Simulation summary

formula & symmetry & theory & result \\
\hline
Be$_2$AlRh$_3$ & P$\bar{3}$m1 & DFT-LDA & density of states within about 0.4 eV of the Fermi level 0.380 states/eV per atom; energy of mixing from BeRh and AlRh in the Pm-3m structure -3.699 meV/atom \\
Hf3NbC4 & Pm-3m & DFT-LDA & density of states within about 0.4 eV of the Fermi level 0.215 states/eV per atom; shear modulus (Hill average) 212.0 GPa; Young's modulus (Hill average) 509.7 GPa; highest zone-centre vibration of the computed cell 605.0 cm⁻¹; Poisson's ratio (Hill average) 0.202; longitudinal speed of sound in a polycrystal 6.868 km/s \\